compound & space group & case & functional & remark & result \\
\hline
P + Te system (two neutral atoms in free space) & - & lowest state found, E(AB) − E(A) − E(B) & scalar-relativistic PBE0 & not checked against measurements & interaction energy (0.25 Å apart) 8244.3 eV; interaction energy (0.3 Å apart) 5504.9 eV; interaction energy (0.35 Å apart) 3789.1 eV; interaction energy (0.4 Å apart) 2664.9 eV; interaction energy (0.45 Å apart) 1929.4 eV; interaction energy (0.5 Å apart) 1439.2 eV \\
gas-phase negative ion formation via e⁻ + HfF(OH)$_{2}$ → Hf(OH)$_{2}$ + F⁻ & - & - & ωB97M-V//ωB97X-D3(BJ) & not checked against measurements & thermochemical threshold energy at 0 K 3.23 eV \\
H-covered diamond(001)-2×1 & - & reaction CH3(g) + H* → CH4(g) (abstraction by a radical) at a surface C atom, surface cell area 1.01 nm² & transition-state theory on ωB97M-V//r²SCAN+rVV10 & r2SCAN+rVV10 missed its lab check on barriers & log10 of the rate of crossing the barrier in s⁻¹ (from the gas at 1 Torr, per free site, 700 °C) 1.3; log10 of the rate of crossing the barrier in s⁻¹ (from the gas at 1 Torr, per free site, 900 °C) 1.8; log10 of the rate of crossing the barrier in s⁻¹ (from the gas at 1 Torr, per free site, 1100 °C) 2.2 \\
gas-phase dissociative ionization e⁻ + InMeEt → InMe⁺ + C2H5 + 2 e⁻ & - & - & ωB97M-V//ωB97X-D3(BJ) & not checked against measurements & thermochemical threshold energy at 0 K 8.30 eV \\
interstitial F at the coincidence interface of Si-terminated CoSi2(111) with β-Si3N4(0001) & - & area per solute 0.49 nm², supercell with 4:1 surface cells, rotation angle 0°, in-plane strains in Si$_{3}$N$_{4}$ of -1.2% and -1.2% & r²SCAN & not checked against measurements; an idealized interface, with no sites tried inside the Si3N4; may not be fully relaxed; the fracture surfaces are metastable & free-surface segregation energy from an interstitial site in bulk CoSi2 (negative if bound) (solute on the CoSi2 fracture surface) -4.42 eV \\
the reaction Cu(hfac)(vtms)* → Cu(vtms)* + hfac* on Cu(111) & - & hfac: hexafluoroacetylacetonate, vtms: vinyltrimethylsilane, SiC5H12 & harmonic transition-state theory on r²SCAN+rVV10//rev-vdW-DF2 & the same calculation in rev-vdW-DF2 missed its lab check on barriers & log10 of the forward rate constant in s⁻¹ (200 °C) 11.9; log10 of the forward rate constant in s⁻¹ (300 °C) 12.1; log10 of the forward rate constant in s⁻¹ (400 °C) 12.2; log10 of the reaction probability per collision from the gas (300 °C) 0.0 \\
aqueous dissociation ([Cu(OH)(H2O)5]^2+ = [CuO(H2O)4]^+ + H2O + H^+) & - & - & r²SCAN-D4/SMD//B3LYP-D4 with no outer waters and a literature proton hydration energy & the same calculation in ωB97M-V/SMD missed its lab check; the method's mean absolute error on like measurements is 4.0 log units; a ligand is largely a radical, so the oxidation state is only formal & pKa at 25 °C -5.0 \\
interfacial Re in the Mo(110)/Ta-TaN(0001) coincidence interface (Ta-terminated TaN, WC structure type) & - & preferred site, area per solute 1.05 nm², surface cell ratio 15:14, relative rotation 0.4°, residual TaN strain 1.4% / -0.7% & r²SCAN & an idealized interface, with no sites tried inside the TaN & shortest Re-Mo distance from the solute 2.65 Å; shortest Re-Ta distance from the solute 2.79 Å; Bader charge of the Re solute -0.97 e; Voronoi volume of the Re solute 16.0 Å³ \\
missing O atom near the SiO$_{2}$-on-Si$_{3}$N$_{4}$ interface & - & interface 1, depth 5.1 Å into a-SiO$_{2}$, 2 silicon neighbors & HSE06 & one site in one model & net spin moment (charge state +2) 0.00 μB; shortest distance across the vacancy, Si-Si (charge state +2) 5.27 Å \\
Cu at the coincidence interface of Ru(0001) with TiN(001) & - & one solute atom per 1.01 nm², matched at 16:11 surface cells, rotated by 4.3°, TiN strained by 3.1% and -0.2% & r²SCAN & not checked against measurements; an idealized interface, with no sites tried inside the TiN; may not be fully relaxed & free-surface segregation energy from a substitutional site in bulk Ru (negative if bound) (solute on the TiN fracture surface) 1.19 eV \\
α-cristobalite SiO2(101) with 4.9 single silanols per nm² & - & adsorbed product of the step O-SiPh(OMe)2* + H2O → O-SiPh(OH)(OMe)* + MeOH (earlier: SiPh(OMe)3 binds at O-H and loses OMe as MeOH), coverage 0.61 per nm² & r²SCAN on r²SCAN+rVV10 geometries & the product may have lower forms & shift of the vacuum level by the adsorbate (relative to the adsorbate-free surface) -0.36 eV \\
NiSi & Pnma & free-standing 3.06 nm thick (001) film, 44 atomic layers, both faces Si-terminated and cut 0.59 Å above the next Ni layer & RPBE on rescaled r²SCAN geometries & a slightly lower magnetic state may exist & density of states at the Fermi level 0.351 states/(eV atom) \\
the gas-phase dissociative ionization e⁻ + CuCl(py) → CuCl + pyridine⁺ + 2 e⁻ & - & py: pyridine & r²SCAN-D4//ωB97X-D3(BJ) & not checked against measurements & thermochemical threshold energy at 0 K 11.02 eV \\
Cl⁻-induced Ga–O bond scission in the Ga$_{2}$O$_{3}$ model cluster Ga(OH)$_{2}$(H$_{2}$O)-OGa(OH)$_{2}$(H$_{2}$O) in water & - & 3 additional explicit water molecules, 1 M etchant, pathway in which the metal first binds the incoming group & LC-ωPBE-D3(BJ)/SMD//B3LYP-D4 & this method missed its lab check; includes the metal's uptake of water; the metal may hold too few waters; forms with a further bridge, which can be much lower, were left out & Gibbs energy of the reactant complex relative to the separated reactants (25 °C) -6.5 kJ/mol; Gibbs energy of the first transition state relative to the separated reactants (Ga-Cl forms and H transfer, 25 °C) 6.5 kJ/mol; Gibbs energy of the intermediate relative to the separated reactants (with the bond whole and a new group other than water on the metal, 25 °C) -10.3 kJ/mol; Gibbs energy of the second transition state relative to the separated reactants (Ga-O breaks, 25 °C) 18.9 kJ/mol; Gibbs energy of the product complex relative to the separated reactants (25 °C) 6.1 kJ/mol \\
gas-phase reaction ZnBr2 + HF → ZnFBr + HBr & - & - & ωB97M(2)//PBE0-D3(BJ) & not checked against measurements; the saddle lies below the separated products; the barrier from the reactants' complex may be much higher & activation enthalpy at 298 K (one step, from separated reactants) 50.9 kJ/mol \\
a-InGaZnO$_{4}$ (cooling rate 270 K/ps) & - & O atom (bonded to 3 In and 1 Zn at 2.03 to 2.19 Å), quenched structure 7, no defects & r²SCAN with semicore states & such values missed their lab check; a learned potential made the glass & quadrupole coupling C_Q of ¹⁷O -1.69 MHz \\